CoAl in Pm-3m, freestanding 0.42-nm-thick (100)-oriented thin film, 3 atomic planes, top and bottom surfaces terminated by aluminum by r2SCAN on rescaled PBEsol geometries → N(EF) 0.330 states/(eV atom)
PtAl in P2₁3, free-standing wire, 0.59 nm across and running along [111],, 16 atoms/cell, cell formula Al₈Pt₈ by PBEsol on rescaled r2SCAN geometries (remark: partly reconstructed from the ideal cut) → N(EF) 0.651 states/(eV atom)
Ag in Fm-3m, freestanding 1.23-nm-thick (100)-oriented thin film, 6-atomic-layer-thick film by r²SCAN → N(EF) 0.245 states/(eV atom)
IrAl in Pm-3m, freestanding 1.05-nm-thick (100)-oriented thin film, 7 atomic planes, top and bottom surfaces terminated by aluminum by PBEsol + non-self-consistent spin-orbit coupling on rescaled r2SCAN geometries (remark: run without spin, though it may be magnetic) → N(EF) 0.645 states/(eV atom)
W in Im-3m, free-standing wire, 1.65 nm across and running along [111],, periodic cell containing 37 atoms by PBEsol on rescaled r2SCAN geometries → N(EF) 0.646 states/(eV atom)
MoSi₂ in I4/mmm, freestanding 0.78-nm-thick (001)-oriented thin film, 6 atomic layers, Si termination top and bottom, bulk-truncated d12(Si–Mo) = 1.29 Å, ordered N adatoms (9.7 nm⁻²) on the top face only by RPBE on rescaled r2SCAN geometries → DOS(EF) normalised by the number of atoms in the conductor 0.586 states/(eV atom)
Ru in P6₃/mmc, freestanding 2.35-nm-thick (0001)-oriented thin film, 11-atomic-layer-thick film by PBEsol + non-self-consistent spin-orbit coupling on rescaled r2SCAN geometries → N(EF) 0.866 states/(eV atom)
Rh in Fm-3m, O atoms dispersed at random in the lattice interstices, defect-to-lattice-site ratio 5.8:100 by LDA on PBEsol geometries → N(EF) 1.3 states/(eV atom)
CoSi₂ in Fm-3m, freestanding 1.23-nm-thick (111)-oriented thin film, 12 atomic layers, Si termination top and bottom, bulk-truncated d12(Si–Co) = 0.77 Å, ordered F adatoms (8.2 nm⁻²) on the top face only by RPBE on rescaled r2SCAN geometries → DOS(EF) normalised by the number of atoms in the conductor 0.412 states/(eV atom)
amorphous RuAl (a-RuAl), from a melt-quench simulation by PBEsol (remark: one sample is partly crystalline; a learned potential made the glass) → electronic density of states at the Fermi energy 0.69 states/(eV atom), energy above the Pm-3m crystal 0.338 eV/atom
Mo3Al in Pm-3n, randomly placed Mo atoms on Al sites, 6.2 per 100 lattice sites, or 25% of the Al sites by r2SCAN on PBEsol geometries → N(EF) 0.52 states/(eV atom)
RuSi in Pm-3m, freestanding 1.9-nm-thick (100)-oriented thin film, 13 atomic planes, top and bottom surfaces terminated by silicon by r²SCAN → N(EF) 0.393 states/(eV atom)
TiSi in Pnma, vacancies created by randomly removing Si atoms, 6% of Si sites, equivalent to 3.1 per 100 total lattice sites by PBEsol → N(EF) 0.56 states/(eV atom)
RhAl in Pm-3m, freestanding 1.04-nm-thick (100)-oriented thin film, 7 atomic planes, top and bottom surfaces terminated by aluminum by r²SCAN (remark: the relaxation wasn't fully converged; magnetic here, unlike the bulk, perhaps spuriously; functionals differ widely on its moments) → N(EF) 0.481 states/(eV atom)
TiSi2 in Fddd, randomly placed Si vacancies, 11.9 per 100 lattice sites, or 18% of the Si sites by LDA on PBEsol geometries (remark: the lattice partly rebuilt itself on relaxing; a cell changed shape, which a film might not allow; not fully relaxed) → N(EF) 0.55 states/(eV atom)
Al2Ti in Cmmm, randomly placed Ti vacancies, 6.2 per 100 lattice sites, or 19% of the Ti sites by PBEsol → N(EF) 0.51 states/(eV atom)
Cu in Fm-3m, freestanding 1.24-nm-thick (111)-oriented thin film, 6-atomic-layer slab, ordered H adsorption on the top side at a coverage of 9 × 10¹⁴ atoms/cm² by RPBE on rescaled r2SCAN geometries → DOS(EF) normalised by the number of atoms in the conductor 0.340 states/(eV atom)
Al₆Re in Cmcm, vacancies created by randomly removing Re atoms, 43% of Re sites, equivalent to 6.1 per 100 total lattice sites by PBEsol (remark: the perfect host distorts too) → N(EF) 0.37 states/(eV atom)
MoP in P-6m2, freestanding 0.56-nm-thick (10-10)-oriented thin film, asymmetric slab of 4 atomic layers, P-terminated top surface by RPBE on rescaled r2SCAN geometries → N(EF) 0.536 states/(eV atom)
PtSi in Pnma, vacancies created by randomly removing Si atoms, 24% of Si sites, equivalent to 12.0 per 100 total lattice sites by r2SCAN on PBEsol geometries (remark: the perfect host distorts too; a cell changed shape, which a film might not allow) → N(EF) 0.29 states/(eV atom)
Mo₂N in I4₁/amd, freestanding 0.64-nm-thick (100)-oriented thin film, 3-atomic-layer-thick film by PBEsol on rescaled r2SCAN geometries → N(EF) 0.860 states/(eV atom)
Nb in Im-3m, free-standing 1.73 nm diameter [111] nanowire, 37 atoms per repeat by PBEsol + non-self-consistent spin-orbit coupling on rescaled r2SCAN geometries (remark: functionals differ widely on its moments; its moments gain little, and may vanish with more k-points) → N(EF) 1.20 states/(eV atom)
NiSi in Pnma, randomly distributed P_Si substitutional defects, 24% of Si sites, equivalent to 12.0 per 100 total lattice sites by PBEsol → N(EF) 0.37 states/(eV atom)
Ir in Fm-3m, free-standing wire, 0.84 nm across and running along [100],, periodic cell containing 15 atoms by PBEsol on rescaled r2SCAN geometries (remark: the relaxation wasn't fully converged; functionals differ widely on its moments) → N(EF) 2.02 states/(eV atom)
ZrN in Fm-3m, free-standing wire, 0.81 nm across and running along [110],, 14 atoms/cell, cell formula Zr₇N₇ by r²SCAN (remark: magnetic here, unlike the bulk, perhaps spuriously; a lower magnetic state may have been missed) → N(EF) 0.206 states/(eV atom)
Mo in Im-3m, free-standing wire, 0.86 nm across and running along [111],, periodic cell containing 10 atoms by PBEsol + non-self-consistent spin-orbit coupling on rescaled r2SCAN geometries (remark: functionals differ widely on its moments) → N(EF) 1.48 states/(eV atom)
Al3Sc in Pm-3m, free-standing 0.71 nm thick (111) film, 3 atomic layers, with 3.5 O atoms/nm² adsorbed in an ordered layer on the top face by RPBE on rescaled r2SCAN geometries → DOS(EF) normalised by the number of atoms in the conductor 0.557 states/(eV atom)
CoSi in P2₁3, freestanding 0.66-nm-thick (100)-oriented thin film, 12 atomic layers thick, Co/Si termination on both sides, each cut 0.87 Å above the adjacent Co/Si layer, ordered O adsorption on the top side at a coverage of 5.2 atoms/nm² by PBEsol on rescaled r2SCAN geometries → DOS(EF) normalised by the number of atoms in the conductor 0.716 states/(eV atom)
Ni₂Si in Pnma, freestanding 0.7-nm-thick (001)-oriented thin film, 12 atomic planes, both surfaces ending in Ni 0.64 Å above the adjacent Si plane as cut by PBEsol on rescaled r2SCAN geometries → N(EF) 0.480 states/(eV atom)
Os in P6₃/mmc, free-standing wire, 1.65 nm across and running along [10-10],, periodic cell containing 72 atoms by RPBE on rescaled r2SCAN geometries → N(EF) 0.970 states/(eV atom)
TaC in Fm-3m, vacancies created by randomly removing Ta atoms, 6% of Ta sites, equivalent to 2.9 per 100 total lattice sites by r2SCAN on PBEsol geometries → N(EF) 0.26 states/(eV atom)
Al2Y in Fd-3m, randomly placed Y atoms on Al sites, 5.9 per 100 lattice sites, or 9% of the Al sites by LDA on PBEsol geometries → N(EF) 0.61 states/(eV atom)